Computed values

Calculations on EuZn3 in #225 with DFT-PBEsol (remark: doubtful) yield a DOS within ~0.2 eV of EF of 0.800 states/eV per atom and a spin polarization around the Fermi energy of 64.28 %.
With DFT-PBEsol, we obtain for the (0001) face of hcp Zn in #194 (7.4 Å thick film) a DOS within ~0.2 eV of EF of 0.205 states/eV per atom.
With DFT-r2SCAN, we obtain for HfTa2Nb2C5 in #44 (remark: doubtful: the k-mesh, or the interpolation on it, may be too coarse) a DOS within ~0.2 eV of EF of 0.267 states/eV per atom.
Calculations on a (010) film of PdIn2 (about 7 Å thick ({100} on the underlying tetragonal axes), with Ga for the outermost In) with DFT (LDA) (remark: doubtful) yield a DOS within ~0.2 eV of EF of 0.375 states/eV per atom.